Calculated properties

1. MgZr2N3 in C2/c: r2SCAN, from the optical spectrum plasma frequency of the Drude term 4.87 eV
2. Be2SiS4 in P-42m: r2SCAN+rVV10 magnetization M 0.00 μB/atom
3. V6CoAl in Pm-3, spin-orbit: if heavy: linear response in r2SCAN electron-phonon coupling constant 0.94
4. Sc2Se3 (scandium sesquiselenide) in R-3c: DFT (r2SCAN) volume 24.3 Å^3/atom
5. BeSiAs2 in P-4m2: DFT (r2SCAN) crystal density 4.10 g cm⁻³, signed distance to the hull of all other phases (positive above) 7 meV atom⁻¹, E_coh 3.83 eV per atom
6. Ba2HgTaO6 in Fm-3m: r2SCAN, from the Fermi surface mean plasma energy ħω_p 3.33 eV
7. CsFeF6 in Cmmm, wavelength: 193: HSE06 with independent particles, at long wavelengths static refractive index (HSE06, independent-particle approximation) 1.70, static-limit birefringence Δn(0) at the HSE06 independent-particle level 0.010
8. Mo7N8 in P2/m: DFT (r2SCAN) bulk modulus K 310 GPa
9. InTe (indium(II) telluride) in P6_3/mmc, temperature: 600, bands: hse06, carriers: holes, doping: 19: phonons at Γ and the response to a field (r2SCAN+rVV10) εs (AMSET input) 10.4, polar phonon effective energy ħω_eff 21 meV
10. Ba2PdCu in P6_3/mmc: r2SCAN+rVV10 crystal density 5.11 g cm⁻³, signed distance to the hull of all other phases (positive above) 13 meV atom⁻¹, E_coh 3.56 eV per atom, density of states at the Fermi energy 0.96 per eV per atom
11. Zr4O5N2 in Cc: DFT (r2SCAN) crystal density 5.91 g cm⁻³, signed distance to the hull of all other phases (positive above) 25 meV atom⁻¹, E_coh 7.34 eV per atom
12. Li2SiAs2 in Fdd2, carriers: both: HSE06 with spin-orbit coupling where it matters, over all directions electron band mass 0.50 mₑ
13. NdMgSb2(110) surface in Pbcm: r2SCAN+rVV10 electron work function 4.39 eV
14. HfGeSi in Cmcm: r2SCAN+rVV10 calculated band gap Eg 0.00 eV
15. CaRe2Ge2 in I4/mmm: DFT (r2SCAN) crystal density 10.20 g cm⁻³, signed distance to the hull of all other phases (positive above) 220 meV atom⁻¹, E_coh 5.10 eV per atom, density of states at the Fermi energy 0.65 per eV per atom
16. Li7I6Br in R3: DFT (r2SCAN) magnetization M 0.00 μB/atom
17. NiSiTe in Pbca: DFT (r2SCAN) volume 17.8 Å^3/atom
18. Zr2Nb4Pb in I4/mmm: linear response in r2SCAN electron-phonon coupling constant 0.89
19. NaBeP in P6_3/mmc: HSE06+D3 E_form -0.56 eV per atom
20. NaCoO2 (sodium cobalt oxide) in P6_3mc: r2SCAN+U four-phonon scattering fraction for heat-carrying modes at 300 K from the Boltzmann transport equation with r2SCAN+U 8.0 %
21. Mg3Ta3W2Au4 in P4/mmm: DFT (r2SCAN) crystal density 14.11 g cm⁻³, signed distance to the hull of all other phases (positive above) 48 meV atom⁻¹, E_coh 5.21 eV per atom, density of states at the Fermi energy 0.53 per eV per atom
22. ScTiB4 in P6/mmm, spin-orbit: if heavy: DFT (r2SCAN) phonon-limited resistivity at 300 K along the most conductive direction (r2SCAN, with any spin-orbit correction) 6.76 μΩ·cm, maximum-to-minimum directional resistivity ratio from r2SCAN with any spin-orbit coupling correction 1.18, phonon contribution to the resistivity at 77 K from Ziman's formula with the r2SCAN functional and any spin-orbit coupling (SOC) correction 0.16 μΩ·cm, d ln ρe-ph/dT at T = 300 K (r2SCAN, SOC-corrected where applicable) 0.561 % per K, electron transport relaxation time τtr at 300 K (Drude model, r2SCAN, incl. any SOC correction) 24.2 fs, ħω_p (r2SCAN, incl. any SOC correction) 5.33 eV
23. Cs2Li3VO4 in Ibam, temperature: 300: r2SCAN+U (remark: without scattering by spins) maximum directional κL at 300 K from the r2SCAN+U phonon Boltzmann transport equation 3.44 W m⁻¹ K⁻¹, κl,avg (300 K, isotopically pure, BTE, r²SCAN+U) 2.32 W m⁻¹ K⁻¹, r2SCAN+U phonon thermal conductivity in the a direction at 300 K from Boltzmann transport theory 3.44 W m⁻¹ K⁻¹, lattice thermal conductivity along the b axis at 300 K (BTE, r2SCAN+U) 2.88 W m⁻¹ K⁻¹, c-axis lattice thermal conductivity at 300 K from the Boltzmann transport equation with r2SCAN+U 0.61 W m⁻¹ K⁻¹
24. ZnGaGeN3(10-3) surface in P2_1: DFT (r2SCAN) (remark: may be polar) surface energy σ 1.80 J/m2